Calculated properties

RuCl2(CO) adsorbed on I-precovered Ru(0001) with 4.9 I atoms per nm², 1.02 nm² cell; optB88-vdW//rev-vdW-DF2 (remark: the same calculation in rev-vdW-DF2 missed its lab check on clean surfaces); formation energy (against Ru(s), CH4(g), H2O(g), HCl(g) and H2(g)) -0.12 eV
F_O in low-density a-InGaZnO$_4$ (5.53 g/cm³), at an O site originally bonded to Zn at 2.07 Å, In at 2.09 Å, In at 2.15 Å, Zn at 2.17 Å, Fermi level at the conduction band minimum, against ½F2 and ½O2; HSE06 (relaxed in HSE06) (remark: a learned potential made the glass; not checked against measurements; one site in one model); formation energy (charge +1) -0.88 eV